r2SCAN meta-GGA run on Ta₂AlC MAX phase (P6₃/mmc) finished: volume = 14.3 Å³/atom
r2SCAN meta-GGA run on BeCd₂SSe₂ (P3m1) finished: volume = 19.4 Å³/atom